Calculated properties

Formula, Symmetry, Case, Functional, Remark, Result
tetragonal RaAgSF, P4/nmm, -, PET-MAD-S 1.6 (machine-learned potential), -, GH 18.22 GPa; E_Hill 48.70 GPa; second-order elastic constant C11 86.94 GPa; second-order elastic constant C12 27.71 GPa; second-order elastic constant C13 39.73 GPa; second-order elastic constant C33 61.48 GPa
rhombohedral SO3, R-3c, -, PET-MAD-S 1.6 (machine-learned potential), -, GH 226.2 GPa; E_Hill 498.0 GPa; second-order elastic constant C11 447.4 GPa; second-order elastic constant C12 20.56 GPa; second-order elastic constant C13 94.64 GPa; second-order elastic constant C33 596.4 GPa
monoclinic Nd2MnIr2, C2/m, -, PET-OMat-S (machine-learned potential), doubtful, GH 27.80 GPa; E_Hill 76.33 GPa; largest normal-mode wavenumber at the simulation cell's Brillouin-zone center 239.1 cm⁻¹; ν_VRH 0.373; vL (polycrystal) 3.498 km/s; polycrystalline transverse sound velocity 1.575 km/s
tetragonal CaTaNbCo3, I4/mmm, -, PET-OMat-S (machine-learned potential), -, GH 44.76 GPa; E_Hill 118.6 GPa; second-order elastic constant C11 206.4 GPa; second-order elastic constant C12 70.39 GPa; second-order elastic constant C13 72.59 GPa; second-order elastic constant C33 174.2 GPa
hexagonal YNi3Si2, P6/mmm, -, PET-OMat-S (machine-learned potential), -, GH 74.98 GPa; E_Hill 192.9 GPa; second-order elastic constant C11 228.9 GPa; second-order elastic constant C12 96.40 GPa; second-order elastic constant C13 105.2 GPa; second-order elastic constant C33 296.4 GPa
rhombohedral Hg3S2Se, R3m, constrained to the Cd3S2Se lattice, r2SCAN meta-GGA, -, GH 12.66 GPa; E_Hill 35.56 GPa; second-order elastic constant C11 80.40 GPa; second-order elastic constant C12 56.62 GPa; second-order elastic constant C13 48.37 GPa; second-order elastic constant C33 91.15 GPa
tetragonal SrLiSeF, P4/nmm, -, DFT (PBEsol), -, GH 31.22 GPa; E_Hill 77.42 GPa; second-order elastic constant C11 105.0 GPa; second-order elastic constant C12 18.70 GPa; second-order elastic constant C13 33.48 GPa
monoclinic AgGe2P3, Cc, -, PET-MAD-S 1.6 (machine-learned potential), -, GH 28.03 GPa; E_Hill 74.33 GPa; ν_VRH 0.326; vL (polycrystal) 4.888 km/s; polycrystalline transverse sound velocity 2.485 km/s; Debye temperature derived from elastic moduli 300.1 K
tetragonal FeIr9Cu2, P4/mmm, -, PET-OMat-S (machine-learned potential), -, GH 109.8 GPa; E_Hill 290.5 GPa; second-order elastic constant C11 375.7 GPa; second-order elastic constant C12 212.8 GPa; second-order elastic constant C13 223.3 GPa; second-order elastic constant C33 385.8 GPa
Sc3In3WO12, R3, -, CHGNet 0.3.0+D3(BJ) (machine-learned potential), -, GH 50.87 GPa; E_Hill 136.7 GPa; second-order elastic constant C11 209.5 GPa; second-order elastic constant C12 128.3 GPa; second-order elastic constant C13 103.4 GPa; second-order elastic constant C33 222.3 GPa
C2N2Se3, Pnma, on the lattice of C2N2S3, rVV10, -, GH 10.61 GPa; E_Hill 28.53 GPa; ν_VRH 0.344
orthorhombic Ag9Au, Pmmm, -, GFN1-xTB (tight binding), -, GH 21.95 GPa; E_Hill 61.74 GPa; ν_VRH 0.406; vL (polycrystal) 3.696 km/s; polycrystalline transverse sound velocity 1.467 km/s; Debye temperature derived from elastic moduli 185.4 K